Q: What does HSE06 ΔSCF on r2SCAN geometries give for a Ga atom (neighbours O at 1.84, 1.86, 1.86 and 1.87 Å; nearest metal In at 3.01 Å; 2.39 Å from the defect) at interstitial H (charge +1; as a hydroxyl; nearest metals Ga at 2.4 Å, Ga at 2.5 Å, In at 2.7 Å, Ga at 2.8 Å and In at 3.5 Å) in InGaZnO4 in a low-density amorphous state at 5.53 g/cm³ (remark: not checked against measurements; a learned potential made the glass; without the cell's charged background, about 0.2 eV higher per unit of positive charge)?
A: The core-level Ga 2p binding-energy shift (relative to its element's mean in the defect-free film) is 0.39 eV.